DD-PBE0 on HSE06 geometries gives a Nb_Ga center in hexagonal GaN (charge state +1, total spin 1/2, approximate point group C1) a combined contribution of all gallium atoms to the net spin magnetisation of 0.09 electrons, a combined contribution of all nitrogen atoms to the net spin magnetisation of 0.17 electrons and a combined contribution of all niobium atoms to the net spin magnetisation of 0.74 electrons.
DD-PBE0 on HSE06 geometries predicts that a N_O-Li_Ga pair in monoclinic Ga2O3 (charge +1, spin 1, on the Ga site with 4 O at a mean 1.84 Å and the O site with 3 Ga at a mean 1.91 Å, about C1 symmetry) has a combined contribution of all gallium atoms to the net spin magnetisation of 0.07 electrons, a combined contribution of all lithium atoms to the net spin magnetisation of 0.01 electrons, a combined contribution of all nitrogen atoms to the net spin magnetisation of 1.40 electrons and a combined contribution of all oxygen atoms to the net spin magnetisation of 0.52 electrons.
HSE06 predicts that a H_i-Vac_Ga pair in cubic GaP (q = 0, S = 1, approx. C3v) has a combined contribution of all gallium atoms to the net spin magnetisation of 0.15 electrons, a combined contribution of all hydrogen atoms to the net spin magnetisation of 0.04 electrons and a combined contribution of all phosphorus atoms to the net spin magnetisation of 1.81 electrons.
r²SCAN on HSE06 geometries gives Ga on In's site next to interstitial O in bixbyite In2O3 in Ia-3 (charge +1, spin 1/2, on the In site with 6 O at a mean 2.19 Å, about C1 symmetry) a combined contribution of all gallium atoms to the net spin magnetisation of -0.01 electrons, a combined contribution of all indium atoms to the net spin magnetisation of 0.00 electrons and a combined contribution of all oxygen atoms to the net spin magnetisation of 1.01 electrons.